First-principles data

HSE06 run on MgCdSSe (space group P4/mmm) finished: calculated bandgap energy = 0.54 eV
HSE06 run on Hf5NbC3 (space group P31m) finished: calculated bandgap energy = 0.00 eV
HSE06 run on V3Ru5 (space group No. 55), (100) surface plane, slab thickness = 10.4 Å finished: calculated bandgap energy = 0.00 eV
r²SCAN run on Nb2CSi (space group No. 194) finished: calculated bandgap energy = 0.00 eV
HSE06 run on SrIr2CuGa4 (space group No. 166), (11-20) surface plane, slab thickness = 10.6 Å finished: calculated bandgap energy = 0.00 eV
HSE06 run on MgCdS2 (space group Pmc21), (010) surface, 14.1 Å film finished: calculated bandgap energy = 3.29 eV
HSE12s run on KNO2 (space group No. 14) finished: calculated bandgap energy = 5.02 eV
HSE06 run on SrPdAuSi2 (space group I-4m2), (100) surface, 8.7 Å film finished: calculated bandgap energy = 0.00 eV
GGA-PBEsol run on PtSnS (space group No. 29), (100) surface plane, slab thickness = 12.2 Å (remark: doubtful: the gap is so narrow that the bands may be crossed or inverted) finished: calculated bandgap energy = 0.08 eV
r²SCAN run on HfAgGe2 (space group P4/nmm), (100) surface, 9.6 Å film finished: calculated bandgap energy = 0.00 eV
HSE06 run on Sn4OF6 (space group No. 19), (010) surface plane, slab thickness = 10.7 Å finished: calculated bandgap energy = 4.27 eV
HSE06 run on MoCr8, (101) film, about 8 Å thick ({310} on the underlying cubic axes) finished: calculated bandgap energy = 0.00 eV
HISS run on SrCaRu4Ga10 (space group No. 12) finished: calculated bandgap energy = 0.00 eV
HSE06 run on HfZrAs2S2 (space group Imm2), (100) surface, 5.3 Å film finished: calculated bandgap energy = 0.00 eV
BEEF-vdW run on HfTiPt3Ni3 (space group Fmmm) finished: calculated bandgap energy = 0.00 eV
r²SCAN run on InGaPAs (space group Pmm2), (010) surface, 14.2 Å film finished: calculated bandgap energy = 0.79 eV